{"compound": "interstitial H in loosely packed, low-density amorphous InGaZnO4 (5.53 g/cm³)", "system": "EF = E_CBM, μ = ½E(H2)", "method": "r2SCAN", "remark": "a learned potential made the glass; not checked against measurements; some of its traps are shallow in r2SCAN, and may ionise in a larger cell", "std. dev. of formation energy over sites, q = -1 [eV]": 0.33}
{"compound": "substitutional hydrogen on an oxygen site, H_O, in amorphous indium gallium zinc oxide (In:Ga:Zn = 2:1:2)", "system": "EF = EC, with ½O2 and ½H2 as reference states", "method": "HSE06", "remark": "a learned potential made the glass; not checked against measurements", "std. dev. of formation energy over sites, q = +1 [eV]": 0.34}